First-principles data

tungsten impurity at the (10-12)[1-210] symmetric tilt boundary in hexagonal close-packed ruthenium, one solute atom per 0.69 nm²; RPBE (remark: the same calculation in r2SCAN missed its lab check); minimum segregation energy over all sites, relative to a substitutional site in bulk Ru (negative if bound): -0.17 eV
pair of neutral Xe and Au atoms in vacuum, lowest electronic state found, spin-unrestricted; scalar-relativistic r2SCAN; twice the total spin projection (2S_z) at 0.4 Å: 3; twice the total spin projection (2S_z) at 0.45 Å: 3; twice the total spin projection (2S_z) at 0.5 Å: 3; twice the total spin projection (2S_z) at 0.6 Å: 3; twice the total spin projection (2S_z) at 0.7 Å: 3; twice the total spin projection (2S_z) at 0.8 Å: 3